Computed values

Calculations on WNi2 intermetallic in Cmcm with HISS yield a lowest Γ-point phonon frequency excluding acoustic modes (imaginary reported as negative) of 119.7 1/cm.